DFT results

Compound	Symmetry	System	Theory	Result
Cu2STe	R3m	-	DFT (PBEsol)	average DOS within approximately ±0.2 eV of the Fermi level 0.686 states/eV per atom
Zr4CN	Cmmm	+1% biaxial strain in the (010) plane	DFT (r2SCAN)	longest center-to-vertex distance in the Zr coordination polyhedron 2.317 Å; out-of-plane strain ε_⊥ for the (010) orientation -0.610 %
Sc4As3S	Cmmm	-	PET-MAD-S 1.6 (machine-learned potential)	V/N 19.9 Å3/atom
PbTe	P63/mmc	-0.8% uniaxial strain along [11-20]	DFT (PBEsol)	E_strained − E_unstrained 0.199 meV/atom; uniaxial tensile stress (negative in compression) -0.230 GPa